Computed values

r2SCAN+rVV10 with HSE06 band edges run on ordered Hg0.75Cd0.25S (No. 121), S_Cd defect (remark: further charges may be stable) finished: zero-phonon line for hole capture in charge state 0 = 0.62 eV, E_rel (h⁺ capture at q = 0) = 0.47 eV, mean phonon energy of the q → q + 1 hole-capture transition with q = 0 = 16 meV, classical hole capture barrier (q = 0) = 0.01 eV